Computed values

| Formula | Symmetry | Case | Functional | Remark | Result |
|---|---|---|---|---|---|
| tetragonal Sr4Sb2Se | I-42d | - | DD-r2SCANH with spin-orbit coupling | - | excess of the least direct gap over the band gap by DD-r2SCANH 0.00 eV |
| tetragonal TlInAl2As4 | I-4 | - | r2SCAN+rVV10 | - | volume 25.6 Å³/atom |
| triclinic SmAc3Be4O10 (001) surface | P1 | - | DFT (r2SCAN) | - | surface energy 1.21 J/m2 |
| monoclinic LiAgAl2Te4 | Pc | - | DFT (r2SCAN) | - | volume 30.5 Å³/atom |
| tetragonal LiHg2InTe4 | I-4 | temperature: 600, bands: hse06, carriers: holes, doping: 19 | phonons at Γ and the response to a field (r2SCAN) | - | static permittivity, as AMSET was given it 15.4; polar phonon's effective energy 12 meV |
| tetragonal Ni3CdZn2Al12 (103) surface | I4_1/amd | NM calculation | DFT (r2SCAN) | - | work function 4.21 eV |
| monoclinic ZnGaSnAs3 | P2_1 | - | r2SCAN+rVV10 | - | volume 24.1 Å³/atom |
| cubic ThWN3 | Pm-3m | - | DFT (r2SCAN) | - | shear modulus 122 GPa; Young's modulus 322 GPa |
| rhombohedral NdOs3IrSb12 (02-21) surface | R-3 | - | DFT (r2SCAN) | - | work function 4.54 eV |
| cubic HfZr3O8 | P-43m | - | DFT (r2SCAN) | - | net moment 0.00 μB/atom |
| orthorhombic Y2PaRu2 | Fdd2 | - | DFT (r2SCAN) | - | energy of formation -0.52 eV/atom |
| LiGa3As2Se2 | P-4m2 | temperature: 300 | Boltzmann equation in r2SCAN+rVV10 | - | mean lattice thermal conductivity in r2SCAN with dispersion forces at 300 K 18.3 W/(m K); lattice thermal conductivity in its worst direction at 300 K by the Boltzmann equation in r2SCAN 7.99 W/(m K); ratio of the best direction's lattice thermal conductivity to the worst's at 300 K by the Boltzmann equation in r2SCAN 2.93; mean width of the phonons, as a share of their frequency, at 300 K by the Boltzmann equation in r2SCAN 0.78 %; share of the lattice thermal conductivity that is tunnelling between modes at 300 K by the Boltzmann equation in r2SCAN 0.37 % |
| CsZnGaAs2 | Pnma | - | HSE06+D3 | - | energy of formation -0.47 eV/atom |
| tetragonal LiCa3La3Mg6Au8Te6 | P4/nmm | - | DFT (r2SCAN) | - | lowest plasma frequency of any direction 0.12 eV; highest plasma frequency of any direction 4.87 eV; plasma frequency along a 4.87 eV; plasma frequency along b 4.87 eV; plasma frequency along c 0.12 eV; root-mean-square Fermi velocity 7.16 10⁵ m/s |
| LaSnSbO6 | P312 | - | DFT (r2SCAN) | - | density 6.13 g/cm³; cohesive energy 5.33 eV/atom |
| CeTiO4 | I41/amd | - | r2SCAN+U | - | highest vibration at Γ, without the longitudinal shift 832 cm⁻¹; share of the strongest infrared line in the strength of all 46 %; strength of the strongest infrared line 4510 km/mol per formula unit; strength per volume of all the infrared lines 115.09 km/mol per Å³; frequency of the strongest infrared line 620 cm⁻¹ |
| TiVO3 | R3c | - | r2SCAN+U with independent particles and r2SCAN+U's gap, at long wavelengths | - | long-wave birefringence by independent particles 0.100; long-wave refractive index by independent particles 3.28 |
| C15 HfCo2 (211) surface | Fd-3m | - | DFT (r2SCAN) | - | surface energy 2.61 J/m2 |
| rhombohedral K2C8Br | R-3m | - | DFT (r2SCAN) | - | least plasma energy over polarisations 0.59 eV; ratio of the second-greatest to the greatest of the three principal plasma energies 1; share of sunlight that a flat surface absorbs 57 %; transmittance of daylight through a film 10 nm thick 98 %; plasmonic quality −ε1/ε2 at 633 nm 0.00; reflectance at 633 nm 48 % |
| triclinic Hf7ZrO16 (01-1) surface | P1 | - | DFT (r2SCAN) | may be polar | surface energy 1.64 J/m2 |
| orthorhombic Y2W3O12 | Pbcn | - | DFT (r2SCAN) | - | bulk modulus 34 GPa |
| monoclinic Al3Ti4Ta2NbO20 | Cm | - | DFT (r2SCAN) | - | density 5.60 g/cm³; cohesive energy 6.83 eV/atom |
| CH2B3N3 | Pmm2 | - | r2SCAN+rVV10 | - | shear modulus 78 GPa; Young's modulus 191 GPa |
| PdPt3S4 | P42/m | (121) surface | DFT (r2SCAN) | - | ionization energy 5.58 eV |
| monoclinic HfTiO4 | P2_1/c | - | DFT (r2SCAN) | - | volume 11.2 Å³/atom |
| W2ReC3 | R32 | (21-31) surface | DFT (r2SCAN) | - | surface energy 4.00 J/m2 |
| tetragonal CaHfSb | P4/nmm | - | DFT (r2SCAN) | - | volume 26.1 Å³/atom |
| hexagonal K3BSe3 | P6_3/m | - | hybrid DFT (HSE06) | - | net moment 0.00 μB/atom |
| orthorhombic CrIr2V3O12 | Imm2 | temperature: 300, grain: 50 | Boltzmann equation in r2SCAN+U | without scattering by spins | mean lattice thermal conductivity at 300 K by the Boltzmann equation in r2SCAN+U 16.45 W/(m K); lattice thermal conductivity in its worst direction at 300 K by the Boltzmann equation in r2SCAN+U 14.63 W/(m K); ratio of the best direction's lattice thermal conductivity to the worst's at 300 K by the Boltzmann equation in r2SCAN+U 1.33; mean lattice thermal conductivity in r2SCAN+U at 300 K in grains of 50 nm 4.6 W/(m K) |
| cubic Ti4Pt4AlGe3 | P-43m | - | DFT (r2SCAN) | - | net moment 0.07 μB/atom |
| orthorhombic La3AlO6 | Cmc2_1 | - | hybrid DFT (HSE06) | - | energy of formation -3.47 eV/atom |
| triclinic PbThMo10Re2Se6S10 | P-1 | temperature: 300 | DFT (r2SCAN) | - | lattice thermal conductivity in its best direction at 300 K by the Boltzmann equation in r2SCAN 0.86 W/(m K); mean lattice thermal conductivity with one isotope of each element at 300 K by the Boltzmann equation in r2SCAN 0.70 W/(m K); share of the heat-carrying phonons' scattering that is by four-phonon collisions at 300 K by the Boltzmann equation in r2SCAN 10.1 %; free path beyond which half of the heat is carried at 300 K by the Boltzmann equation in r2SCAN 5.2 nm; lattice thermal conductivity along a at 300 K by the Boltzmann equation in r2SCAN 0.76 W/(m K); lattice thermal conductivity along b at 300 K by the Boltzmann equation in r2SCAN 0.71 W/(m K) |